tetragonal YRuSb2 in P4/nmm; r2SCAN; elastic constant (C11) 158 GPa; elastic constant (C12) 74.2 GPa; elastic constant (C13) 51.1 GPa; elastic constant (C33) 127 GPa; elastic constant (C44) 45.2 GPa; elastic constant (C66) 69.5 GPa